crystal & symmetry & theory & theoretical E$_{gap}$ [eV] \\
\hline
tetragonal Sn$_{2}$Ca$_{5}$Sb & I4/mcm, no. 140 & r2SCAN meta-GGA & 0.36 \\
orthorhombic Zn$_{6}$Ag$_{6}$Ca & Immm, no. 71 & r2SCAN meta-GGA & 0.00 \\
trigonal Mo$_{2}$GdTlO$_{8}$ & P-3m1, no. 164 & r2SCAN meta-GGA & 4.12 \\
orthorhombic ZnTa & Cmme, no. 67 & r2SCAN meta-GGA & 0.00 \\
Na2TiSi4O11·2H2O & P4212 & HSE06 hybrid DFT & 6.24 \\
C2H7N7O3 & Fdd2 & HSE06 hybrid DFT & 4.98 \\
monoclinic SnH$_{4}$ & C2/c, no. 15 & r²SCAN+rVV10 & 5.12 \\
orthorhombic Hf$_{2}$AsPS$_{2}$ & Imm2, no. 44 & r2SCAN meta-GGA & 0.00 \\
rhombohedral AgFeC$_{2}$O$_{6}$ & R-3, no. 148 & HSE06 hybrid DFT & 2.63 \\
Ba2MgB2S6 & R-3m & HSE06 hybrid DFT & 1.59 \\
tetragonal Zn$_{2}$Pt$_{9}$Mo & P4/mmm, no. 123 & r2SCAN meta-GGA & 0.00 \\
CsAgBrF & P63mc & HSE06 hybrid DFT & 3.38 \\
CoNbTe2 & P3m1 & HSE06 hybrid DFT & 0.85 \\
monoclinic C$_{12}$H$_{8}$Cl$_{2}$N$_{2}$O$_{2}$Os & Pc, no. 7 & HSE06 hybrid DFT & 3.02 \\
monoclinic ScBiO$_{3}$ & P2$_{1}$/c, no. 14 & HSE06 hybrid DFT & 3.85 \\
monoclinic C$_{16}$H$_{12}$CoN$_{2}$O$_{6}$ & P2$_{1}$/c, no. 14 & HSE06 hybrid DFT & 3.75 \\
In4GeS3 & I4/mmm & HSE06 hybrid DFT & 0.00 \\
cubic ScAgCs$_{2}$Br$_{6}$ & Fm-3m, no. 225 & HSE06 hybrid DFT & 4.13 \\
orthorhombic EuGe & Cmcm, no. 63 & r2SCAN meta-GGA & 0.00 \\
Y2Pt3Ge & R-3m & r2SCAN meta-GGA & 0.00 \\
monoclinic Fe$_{2}$RbCl$_{6}$ & C2, no. 5 & HSE06 hybrid DFT & 1.74 \\
cubic YAgCs$_{2}$F$_{6}$ & Fm-3m, no. 225 & HSE06 hybrid DFT & 5.31 \\
monoclinic NpAc$_{2}$Rb$_{2}$S$_{6}$ & C2/m, no. 12 & r²SCAN+rVV10 & 1.45 \\
tetragonal Sn$_{3}$ZnPd$_{4}$Sr$_{2}$ & P-4m2, no. 115 & r2SCAN meta-GGA & 0.00 \\
monoclinic SnAg$_{2}$CaF$_{8}$ & P2/m, no. 10 & HSE06 hybrid DFT & 3.23 \\
Fe5Ti3O12 & P1 & HSE06 hybrid DFT & 1.68 \\
monoclinic PbCaSr$_{2}$Se$_{4}$ & P2/m, no. 10 & r²SCAN+rVV10 & 2.53 \\
rhombohedral Np$_{3}$Ag$_{2}$NaS$_{8}$ & R3m, no. 160 & HSE06 hybrid DFT & 0.06 \\
FeSbO2F2 & C2/c & GW (G₀W₀@r²SCAN) & 3.05 \\
orthorhombic Tl$_{2}$PO$_{3}$ & Pbca, no. 61 & HSE06 hybrid DFT & 3.45 \\
tetragonal Fe$_{2}$Cr & I4/mmm, no. 139 & r2SCAN meta-GGA & 0.00 \\
hexagonal Pt$_{3}$Mg$_{2}$Ca$_{3}$ & P6$_{3}$/mcm, no. 193 & r2SCAN meta-GGA & 0.00 \\